DFT results

Calculations on NaAg₂ [Fd-3m, No. 227] (r2SCAN lattice parameters and atomic positions) with HSE06 + Boltzmann transport with a constant mean free path (remark: not checked against measurements) yield a three-axis average of the transverse orbital MR at a field-mean free path product of 100 T nm of 1.1 %, a three-axis average of the transverse orbital MR at a field-mean free path product of 1000 T nm of 35 %, a three-axis-averaged longitudinal orbital magnetoresistance at Bλ = 100 T·nm of 0.41 % and a three-axis-averaged longitudinal orbital magnetoresistance at Bλ = 1000 T·nm of 22 %.
With PBEsol + Boltzmann transport with a constant mean free path, we obtain for PdAsS [P2₁3, No. 198] (r2SCAN lattice parameters and atomic positions) (remark: not checked against measurements) a three-axis average of the transverse orbital MR at a field-mean free path product of 100 T nm of 2.1 %, a three-axis average of the transverse orbital MR at a field-mean free path product of 1000 T nm of 57 %, a three-axis-averaged longitudinal orbital magnetoresistance at Bλ = 100 T·nm of 0.70 % and a three-axis-averaged longitudinal orbital magnetoresistance at Bλ = 1000 T·nm of 14 %.
Calculations on YNi₄P₂ [P4₂/mnm, No. 136] (r2SCAN lattice parameters and atomic positions) with PBEsol + Boltzmann transport with a constant mean free path (remark: not checked against measurements) yield a three-axis average of the transverse orbital MR at a field-mean free path product of 100 T nm of 3.6 %, a three-axis average of the transverse orbital MR at a field-mean free path product of 1000 T nm of 67 %, a three-axis-averaged longitudinal orbital magnetoresistance at Bλ = 100 T·nm of 1.7 % and a three-axis-averaged longitudinal orbital magnetoresistance at Bλ = 1000 T·nm of 26 %.
With HSE06 + Boltzmann transport with a constant mean free path, we obtain for BaPdSn₃ [I4mm, No. 107] (r2SCAN lattice parameters and atomic positions) (remark: not checked against measurements) a three-axis average of the transverse orbital MR at a field-mean free path product of 100 T nm of 2.2 %, a three-axis average of the transverse orbital MR at a field-mean free path product of 1000 T nm of 53 %, a three-axis-averaged longitudinal orbital magnetoresistance at Bλ = 100 T·nm of 1.4 % and a three-axis-averaged longitudinal orbital magnetoresistance at Bλ = 1000 T·nm of 22 %.
With r2SCAN with spin–orbit coupling + Boltzmann transport with a constant mean free path, we obtain for SnMo₆Se₈ [R-3, No. 148] (r2SCAN lattice parameters and atomic positions) (remark: not checked against measurements) a three-axis average of the transverse orbital MR at a field-mean free path product of 100 T nm of 1.9 %, a three-axis average of the transverse orbital MR at a field-mean free path product of 1000 T nm of 73 %, a three-axis-averaged longitudinal orbital magnetoresistance at Bλ = 100 T·nm of 0.73 % and a three-axis-averaged longitudinal orbital magnetoresistance at Bλ = 1000 T·nm of 16 %.
With r2SCAN + Boltzmann transport with a constant mean free path, we obtain for alpha-PdBi2 [C2/m] (r2SCAN structure, axes b < c < a) (remark: not checked against measurements) a three-axis average of the transverse orbital MR at a field-mean free path product of 100 T nm of 3.4 %, a three-axis average of the transverse orbital MR at a field-mean free path product of 1000 T nm of 68 %, a three-axis-averaged longitudinal orbital magnetoresistance at Bλ = 100 T·nm of 1.8 % and a three-axis-averaged longitudinal orbital magnetoresistance at Bλ = 1000 T·nm of 33 %.
Calculations on C15b ZrCu₅ (r2SCAN lattice parameters and atomic positions) with r2SCAN with spin–orbit coupling + Boltzmann transport with a constant mean free path (remark: not checked against measurements) yield a three-axis average of the transverse orbital MR at a field-mean free path product of 100 T nm of 0.76 %, a three-axis average of the transverse orbital MR at a field-mean free path product of 1000 T nm of 28 %, a three-axis-averaged longitudinal orbital magnetoresistance at Bλ = 100 T·nm of 0.38 % and a three-axis-averaged longitudinal orbital magnetoresistance at Bλ = 1000 T·nm of 8.6 %.
With PBEsol + Boltzmann transport with a constant mean free path, we obtain for LiYCu2P2 [P-3m1] (r2SCAN structure) (remark: not checked against measurements) a three-axis average of the transverse orbital MR at a field-mean free path product of 100 T nm of 2.3 %, a three-axis average of the transverse orbital MR at a field-mean free path product of 1000 T nm of 89 %, a three-axis-averaged longitudinal orbital magnetoresistance at Bλ = 100 T·nm of 0.95 % and a three-axis-averaged longitudinal orbital magnetoresistance at Bλ = 1000 T·nm of 27 %.
Calculations on ScOs₂ [P6₃/mmc, No. 194] (r2SCAN lattice parameters and atomic positions) with LAK + Boltzmann transport with a constant mean free path (remark: not checked against measurements) yield a three-axis average of the transverse orbital MR at a field-mean free path product of 100 T nm of 1.5 %, a three-axis average of the transverse orbital MR at a field-mean free path product of 1000 T nm of 43 %, a three-axis-averaged longitudinal orbital magnetoresistance at Bλ = 100 T·nm of 0.61 % and a three-axis-averaged longitudinal orbital magnetoresistance at Bλ = 1000 T·nm of 14 %.
Calculations on Pu2C3-type dilanthanum tricarbide (r2SCAN lattice parameters and atomic positions) with LAK + Boltzmann transport with a constant mean free path (remark: not checked against measurements) yield a three-axis average of the transverse orbital MR at a field-mean free path product of 100 T nm of 3.1 %, a three-axis average of the transverse orbital MR at a field-mean free path product of 1000 T nm of 76 %, a three-axis-averaged longitudinal orbital magnetoresistance at Bλ = 100 T·nm of 1.4 % and a three-axis-averaged longitudinal orbital magnetoresistance at Bλ = 1000 T·nm of 19 %.
Calculations on LiSr₂Ge₃ [Fmmm, No. 69] (relaxed using the r2SCAN functional, a the shortest axis and c the longest) with HSE06 + Boltzmann transport with a constant mean free path (remark: not checked against measurements) yield a three-axis average of the transverse orbital MR at a field-mean free path product of 100 T nm of 0.93 %, a three-axis average of the transverse orbital MR at a field-mean free path product of 1000 T nm of 43 %, a three-axis-averaged longitudinal orbital magnetoresistance at Bλ = 100 T·nm of 0.24 % and a three-axis-averaged longitudinal orbital magnetoresistance at Bλ = 1000 T·nm of 3.5 %.
Calculations on ZrIr₃B₄ [P6₃/m, No. 176] (r2SCAN lattice parameters and atomic positions) with r2SCAN + Boltzmann transport with a constant mean free path (remark: not checked against measurements) yield a three-axis average of the transverse orbital MR at a field-mean free path product of 100 T nm of 0.81 %, a three-axis average of the transverse orbital MR at a field-mean free path product of 1000 T nm of 31 %, a three-axis-averaged longitudinal orbital magnetoresistance at Bλ = 100 T·nm of 0.50 % and a three-axis-averaged longitudinal orbital magnetoresistance at Bλ = 1000 T·nm of 19 %.